Simulation summary

| compound | space group | case | method | result |
|---|---|---|---|---|
| RhPt2Zn4 intermetallic | I4/mmm, no. 139 | Al incorporated on the Zn sublattice (Al_Zn), 12.5% Al | PBEsol | density of states within about 0.4 eV of the Fermi level 0.282 states/eV per atom |
| copper molybdenum chloride Cu2MoCl6 | R3, no. 146 | 2D sheet, 1 layer | MS0 | work function 5.94 eV |